First-principles data

OH-terminated α-quartz SiO2(0001) (geminal silanols, 9.7 OH/nm²), etch step (*O)2SiF2 + PF5(g) → (*O)SiF3 + *OPF4 (PF5 breaking the Si-O back bond), cell area 1.44 nm² by transition-state theory on RPBE//r²SCAN+rVV10 (remark: r2SCAN+rVV10 missed its lab check on barriers) -> base-10 logarithm of the reaction rate in s⁻¹ per unoccupied site, starting from the gaseous reactant at 1 Torr and 25 °C -76.0, base-10 logarithm of the reaction rate in s⁻¹ per unoccupied site, starting from the gaseous reactant at 1 Torr and 250 °C -43.8, base-10 logarithm of the reaction rate in s⁻¹ per unoccupied site, starting from the gaseous reactant at 1 Torr and 600 °C -26.4
amorphous gallium zinc oxide with an atomic Ga:Zn ratio of 1:5, interstitial H (charge 0; as H on metal; nearest metals Zn at 1.7 Å, Zn at 1.8 Å, Zn at 3.0 Å, Zn at 3.1 Å and Zn at 3.3 Å) by HSE06 on r²SCAN geometries (remark: not checked against measurements; a learned potential made the glass; this form is never the stable one in HSE06) -> In, Ga and H hyperfine-induced ESR width (SD of the full spectrum about its centre) 11.7 mT, rms width of the whole ESR spectrum from In, Ga and H hyperfine coupling with the dominant nucleus omitted 1.1 mT, spin-density participation ratio normalised to a cell of about 150 atoms 0.055
TiN(111), with a full layer of O in the places of the next N, and H on one O in three, reaction O-H* + Ru(tmm)(CO)3 → O-Ru(CO)3(tmm·H)* (Ru(tmm)(CO)3 = tricarbonyl(trimethylenemethane)ruthenium) at a full inhibitor layer of trimethoxy(propyl)silane (bound by Si(nPr)(OMe)3 + H* → SiC5H13O2* + CH4O; 1.8 per nm²), less one molecule per cell,, 1.62 nm² cell, gas at 10 Pa by transition-state theory on rev-vdW-DF2//r²SCAN+rVV10 (remark: not checked against measurements; from a constrained structure, not a true saddle; with estimated vibrations) -> Arrhenius activation energy Ea with the adsorbed state as initial state, T = 250 °C 0.42 eV, log10 of the first-order rate constant for reaction of the adsorbed species, in s⁻¹, at 250 °C 9.3, lg(k_rev/s⁻¹), T = 250 °C 11.3, log10 of forward reaction events per site per second at 250 °C, disregarding the reverse reaction 1.4
substitutional N at the O site in a-InGaZnO with In:Ga:Zn = 1:1:4, O site originally coordinated by two Ga (1.84, 1.88 Å) and two Zn (2.02, 2.25 Å), Fermi level at the CBM, relative to ½N2 and ½O2 by HSE06 (remark: a learned potential made the glass; not checked against measurements, and a related check on crystals missed; a single hole may be bound too weakly; one site in one model) -> E_f (q = 0) 4.66 eV
bare (0001) face of ruthenium, reaction [C4H7O]* + Ru(dmbd)(CO)3 → [C4H7O]Ru(dmbd)(CO)2* + CO (Ru(dmbd)(CO)3 = tricarbonyl(2,3-dimethylbutadiene)ruthenium) at a full inhibitor layer of butanal (bound by butanal → C4H7O* + ½ H2; 3.8 per nm²), less one molecule per cell,, 1.57 nm² slab cell, gas phase at 10 Pa by transition-state theory on rev-vdW-DF2//r²SCAN+rVV10 (remark: not checked against measurements; a spectator ligand has slipped on or left its metal; with estimated vibrations) -> base-10 logarithm of the per-site net rate in s⁻¹ at 150 °C, assuming no competing reactions -5.3, base-10 logarithm of the per-site net rate in s⁻¹ at 250 °C, assuming no competing reactions -4.8, base-10 logarithm of the per-site net rate in s⁻¹ at 350 °C, assuming no competing reactions -4.5
gas-phase diatomic ZnBr dissociating to Zn + Br by CCSD(T)//ωB97X-D3(BJ) (remark: not checked against measurements) -> 0 K bond dissociation energy 1.61 eV
CH3 adlayer on the Si/Ti-terminated Ti5Si3(0001) surface, supercell area of 1.44 nm² by optB88-vdW//rev-vdW-DF2 (remark: not checked against measurements; the surface itself rearranges; at best metastable in rev-vdW-DF2; its magnetic state may differ from rev-vdW-DF2's; the program warned about an electronic state) -> ΔE_ads per adsorbate (mean, 12.5 nm^-2, negative = exothermic) -1.38 eV
substitutional Si_Hf defect at the (010) 180° domain wall of Pca2_1 Hf0.5Zr0.5O2, with the tetragonal pattern kept and the polar layers in register, cations ordered in planes that alternate along c, at -2% biaxial strain across the polar axis, charge 0, defect at (0, 0, 0) of the non-polar parent's cell, one defect per 53 Å² of wall by PBEsol on r²SCAN+rVV10 geometries (remark: not checked against measurements; the wall slides freely from some places) -> E_bind (defect–wall, positive when attractive) 0.674 eV
BPSG with an atomic ratio B:P:Si = 3:2:14 (modeled as Si28B6P4O75), reaction B-O + HF → B-F + H-O of one molecule with one B-O bond, in the product state for a representative 1.36 Å B–O bond, attacked B coordinated by 3 O, leaving O by 1 B and 1 Si at 124° to the bond by r²SCAN+rVV10 (remark: the glass is a bond-switching model; the attacked bond doesn't fully break) -> Bader atomic charge Q of the attacked boron centre 2.46 e, Bader charge q(O) of the leaving atom -1.48 e, Bader charge q of the F from the incoming molecule -0.86 e, q_Bader(transferred H) 0.68 e
rhombohedral ZnInGaO4 [R3m], gold substituting for zinc by r²SCAN with HSE06 band edges (remark: spin-orbit coupling matters here, and is left out; less sure for a partly filled d or f shell; the host's gap may be too narrow; this method missed its lab check) -> (+/2+) thermodynamic transition level above the valence band edge 0.68 eV, (+/2+) thermodynamic transition level below the conduction band edge 2.34 eV, (0/+) thermodynamic transition level above the valence band edge 2.04 eV, (0/+) thermodynamic transition level below the conduction band edge 0.98 eV, (-/0) thermodynamic transition level above the valence band edge 2.43 eV, (-/0) thermodynamic transition level below the conduction band edge 0.60 eV
F–Si(100)(2×1) with one Si–F bond per dimer atom, Cl atom (bonded to Si of the surface) of reacted AlCl3 (split into AlCl2F (with F from the slab, on F) and Cl (on Si)), adsorbed at a surface density of 0.85 × 10¹⁴ per cm² by PBEsol ΔSCF on r²SCAN+rVV10 geometries (remark: not checked against measurements; other products may be lower) -> Cl 2p3/2 BE shift (reference: Cl attached to Al in AlCl3 vapor) -1.09 eV
gaseous MoCl5(OH)⁺, doublet, rearranged, cation of: pentachloro(hydroxo)molybdenum by ωB97X-D3(BJ) -> Hirshfeld charge on Mo 0.78 e, least positive chlorine partial atomic charge (Hirshfeld) -0.02 e, most positive Hirshfeld charge on a single Cl atom 0.13 e, Hirshfeld spin on Mo 0.75, minimum Cl atomic spin population (Hirshfeld) 0.00, maximum Hirshfeld atomic spin population for Cl 0.10